BaGa2Si2O8 (space group C2/c), (11-1) surface plane, outermost layer O, subsurface GaSi, 2 O and 4 O, from the bulk band edges / DFT (r2SCAN) / IP: 7.06 eV
Sr2Sn (space group Pnma), (101) surface plane, outermost layer Sr, subsurface Sn, from the bulk band edges / DFT (r2SCAN) / IP: 3.05 eV
CdSiAsP (space group Cc), substitutional Li impurity at the Cd site, in the growth environment that most promotes this defect / r2SCAN with HSE06 band edges / defect formation energy at the valence band maximum (q = 0): 1.00 eV / defect formation energy at the valence band maximum (q = -1): 1.03 eV
zincblende ZnSe, interstitial Zr diffusion, q=+2, unpaired electrons: 2 / DFT (r2SCAN) (remark: The search reached its limit of time before it had tried every likely hop, so a lower path is likelier than usual; If the spin changes on the way, to 0 unpaired electrons, the barrier in r2SCAN could be as low as 0.74 eV; If the spin changes on the way, to 0 unpaired electrons, the barrier in HSE06 could be as low as 0.90 eV; this method missed its lab check) / energy barrier for migration in three dimensions: 1.31 eV
K3Al2As3 (space group P21/m), missing Al atom / r2SCAN+rVV10 with HSE06 band edges (remark: further charges may be stable) / ZPL (e⁻ capture at q = -2): 0.55 eV / Franck–Condon shift for electron capture at charge -2: 0.36 eV / avg. phonon energy (e⁻ capture at q = -2): 25 meV / lower limit of the Huang-Rhys parameter for electron capture at q = -2: 14.4 / classical barrier for electron capture by multiphonon emission at a center of charge -2: 0.02 eV
alpha-Al2O3 (space group R-3c), Y on Al's site next to Y on Al's site / DFT (r2SCAN) / ΔE relative to the closest pair (lowest found, q = 0, d = 3.85 Å): 0.51 eV
ullmannite-type BiIrS, substitutional N impurity at the S site / r2SCAN with HSE06 band edges / ZPL (e⁻ capture at q = 0): 0.83 eV / Franck–Condon shift for electron capture at charge 0: 0.49 eV / avg. phonon energy (e⁻ capture at q = 0): 26 meV / lower limit of the Huang-Rhys parameter for electron capture at q = 0: 19.0 / classical barrier for electron capture by multiphonon emission at a center of charge 0: 0.06 eV
HgCd2Te2Se (space group Cmc21), (100) surface plane, outermost layer Cd, subsurface Te, from the bulk band edges / r2SCAN+rVV10 / conduction band minimum below the vacuum level: 4.83 eV
monoclinic ZrO2 (space group P21/c), substitutional Ge impurity at the Zr site adjacent to a substitutional Hf impurity at the Zr site / hybrid DFT (HSE06) / net spin moment at charge +1: 1 Bohr magnetons / net spin moment at charge 0: 0 Bohr magnetons / net spin moment at charge -2: 0 Bohr magnetons
alpha-cristobalite SiO2 (space group P41212), (101) surface, ending in O over SiO, from the bulk band edges / hybrid DFT (HSE06) / conduction band minimum below the vacuum level: 1.10 eV; vs experiment: SiO2 (phase not stated): electron affinity 0.9 eV
scheelite-type KTcO4 (space group I41/a), substitutional F impurity at the O site / r2SCAN with HSE06 band edges / ZPL (h⁺ capture at q = 0): 3.01 eV / lattice reorganization energy λ (h⁺ capture, initial q = 0): 0.85 eV / average phonon energy ⟨ħω⟩ for hole trapping at a defect of charge 0: 68 meV / lower bound on the electron–phonon coupling strength (Huang–Rhys S) for hole capture at defect charge 0: 12.5 / classical activation energy for non-radiative capture of a hole by the defect with charge 0: 1.37 eV / peak emission energy E_em for hole capture at charge 0 (if radiative): 2.16 eV
Li5NbO5 (space group C2/m), missing O atom, 4i site at (0.16, 0, 0.82) / r2SCAN with HSE06 band edges (remark: further charges may be stable) / ZPL (h⁺ capture at q = +1): 3.81 eV / lattice reorganization energy λ (h⁺ capture, initial q = +1): 0.98 eV / average phonon energy ⟨ħω⟩ for hole trapping at a defect of charge +1: 88 meV / lower bound on the electron–phonon coupling strength (Huang–Rhys S) for hole capture at defect charge +1: 11.2 / classical activation energy for non-radiative capture of a hole by the defect with charge +1: 2.03 eV / peak emission energy E_em for hole capture at charge +1 (if radiative): 2.83 eV